* clean Pt(111), reaction HfCpCl3 → C5H4Cl3Hf* + H* (by C-H scission; HfCpCl3 = trichloro(cyclopentadienyl)hafnium), 1.07 nm² cell, gas at 10 Pa: transition-state theory on r2SCAN+rVV10 (remark: this method missed its lab check on sticking probabilities; assumes that the H is carried off; its electronic state is in doubt; with estimated vibrations) common logarithm of the net per-site reaction rate in s⁻¹ at 150 °C, competition from other reactions ignored 4.1, common logarithm of the net per-site reaction rate in s⁻¹ at 250 °C, competition from other reactions ignored 4.1, common logarithm of the net per-site reaction rate in s⁻¹ at 350 °C, competition from other reactions ignored 4.1, common logarithm of the net per-site reaction rate in s⁻¹ at 450 °C, competition from other reactions ignored 4.0
* amorphous Al2O3 surface with an OH density of 7.2 nm⁻², reaction [C2H3O2]* + MoCp2H2 → H* + [C2H3O2]MoH(C5H5)2* (MoCp2H2 = bis(cyclopentadienyl)dihydridomolybdenum) at a full inhibitor layer of acetic acid (bound by AcOH + OH* → C2H3O2* + H2O; 5.4 per nm²), 1.11 nm² cell, gas at 10 Pa: transition-state theory on r2SCAN+rVV10 (remark: not checked against measurements; a higher saddle may lie on the way; an unconfirmed saddle; one patch of a glass that a learned potential made; other bonds change too; the product can fall back, so it assumes a further step that takes 1 s; the reference layer relaxed to a lower form; the slab has a lower form; with estimated vibrations) common logarithm of the net per-site reaction rate in s⁻¹ at 150 °C, competition from other reactions ignored -34.6, common logarithm of the net per-site reaction rate in s⁻¹ at 250 °C, competition from other reactions ignored -28.1, common logarithm of the net per-site reaction rate in s⁻¹ at 350 °C, competition from other reactions ignored -24.5
* clean Ru(0001), reaction [C5H6O2]H* + RuCp2 → [C5H6O2]Ru(C5H5)* + CpH (RuCp2 = bis(cyclopentadienyl)ruthenium) at a full inhibitor layer of acetylacetone (enol) (bound by Hacac → C5H7O2* + ½ H2; 2.5 per nm²), less one molecule per cell,, 1.57 nm² cell, gas at 10 Pa: transition-state theory on r2SCAN+rVV10 (remark: not checked against measurements; from a constrained structure, not a true saddle; with estimated vibrations) common logarithm of the net per-site reaction rate in s⁻¹ at 150 °C, competition from other reactions ignored -1.7, common logarithm of the net per-site reaction rate in s⁻¹ at 250 °C, competition from other reactions ignored -1.4, common logarithm of the net per-site reaction rate in s⁻¹ at 350 °C, competition from other reactions ignored -1.2
* amorphous Si3N4 with 4.3 NH2 and 4.3 NH per nm², reaction N-[C2H6ClSi]* + MoO2Cl2 → N-MoOCl2(O[C2H6ClSi])* at a full inhibitor layer of dichlorodimethylsilane (bound by SiMe2Cl2 + H* → SiC2H6Cl* + HCl; 2.6 per nm²), 1.16 nm² cell, gas at 10 Pa: transition-state theory on rev-vdW-DF2//r2SCAN+rVV10 (remark: not checked against measurements; an unconfirmed saddle; its edge-sharing tetrahedra may be unusually reactive; one patch of a glass that a learned potential made; the slab has a lower form; with estimated vibrations) common logarithm of the net per-site reaction rate in s⁻¹ at 250 °C, competition from other reactions ignored -17.4, common logarithm of the net per-site reaction rate in s⁻¹ at 400 °C, competition from other reactions ignored -13.9, common logarithm of the net per-site reaction rate in s⁻¹ at 550 °C, competition from other reactions ignored -12.2